Task: estimate the GGA-PBE result for orthorhombic CN$_{2}$Ti$_{3}$ (Immm) (-0.8% biaxial strain in the (001) plane).
Answer: D(E) averaged from about 0.2 eV below to about 0.2 eV above E$_{F}$ 0.364 states/eV per atom, ΔE vs. the undeformed cell 2.404 meV/atom and average in-plane stress (tensile positive) -4.875 GPa

Task: estimate the PET-OMat-S (machine-learned potential) result for tetragonal AgIn$_{2}$LiS$_{4}$ (I$\bar{4}$).
Answer: volume per atom 24 Å³/atom

Task: estimate the PET-OMat-S (machine-learned potential) result for InGaSSe (R3m) (remark: doubtful: it includes the strain energy of another functional's geometry).
Answer: enthalpy of formation -0.5 eV/atom

Q: What does revPBE+D3 give for monoclinic CdTe$_{4}$Zn$_{3}$ (Pm)?
A: The volume per atom is 31 Å³/atom.